Calculated properties

## diamond cubic Si (#227), Sn(Si)–N(i) complex, charge 0, spin 1/2, about Cs symmetry, nucleus: Si with 4 Si at 2.33 to 2.36 Å, 3.75 Å from the atom with the most spin, mean of 2 alike
r2SCAN on HSE06 geometries results
remark: sensitive to the k-mesh
Voronoi spin population of the atom: 0.029 electrons

## alpha-quartz SiO2, B(Si)–Ge(Si) complex, charge +1, spin 1, about C1 symmetry, nucleus: Si with 4 O at 1.59 to 1.69 Å, 1.69 Å from the atom with the most spin
r2SCAN on HSE06 geometries results
remark: HSE06, which gave the structure, may spread the hole too far
Voronoi spin population of the atom: -0.010 electrons

## 4H-SiC (#186), P(Si)–V(Si) complex, 4H polytype, charge 0, spin 3/2, on the hexagonal site of Si and the quasi-cubic site of Si, about Cs symmetry, nucleus: Si with 4 C at 1.84 to 1.90 Å, 3.71 Å from the atom with the most spin, mean of 2 alike
r2SCAN on HSE06 geometries results
Voronoi spin population of the atom: 0.006 electrons

## monoclinic ZrO2 (P21/c), interstitial H next to interstitial H, charge -1, spin 1/2, about C1 symmetry, nucleus: Zr with 7 O at 2.04 to 2.31 Å, 4.01 Å from the atom with the most spin
r2SCAN on HSE06 geometries results
remark: this charge is never the stable one
Voronoi spin population of the atom: 0.028 electrons

## sinoite (Si2N2O), P(Si) center, charge -2, spin 1/2, about C1 symmetry, nucleus: Si with 3 N at 1.63 to 1.78 Å and 1 O at 1.66 Å, 3.94 Å from the atom with the most spin
DFT-HSE06 results
remark: this charge is never the stable one
Voronoi spin population of the atom: 0.010 electrons
N_s↑ − N_s↓ in the atom's PAW sphere: 0.001 electrons
net p-electron spin within the atom's projector augmented-wave sphere: 0.003 electrons
atomic d spin population ρ_d (PAW sphere): 0.003 electrons

## β-Si3N4 (P63/m), interstitial H next to interstitial H, charge -1, spin 1/2, about Cs symmetry, nucleus: Si with 4 N at 1.71 to 1.73 Å, 3.13 Å from the atom with the most spin, mean of 2 alike
DFT-HSE06 results
remark: this charge is never the stable one
Voronoi spin population of the atom: 0.022 electrons
N_s↑ − N_s↓ in the atom's PAW sphere: 0.009 electrons
net p-electron spin within the atom's projector augmented-wave sphere: 0.010 electrons
atomic d spin population ρ_d (PAW sphere): 0.001 electrons

## monoclinic HfO2, Mn(Hf) center, charge 0, spin 3/2, about C1 symmetry, nucleus: Mn with 6 O at 1.84 to 2.16 Å, part of the defect and with the most spin
PBEsol on HSE06 geometries results
Voronoi spin population of the atom: 2.802 electrons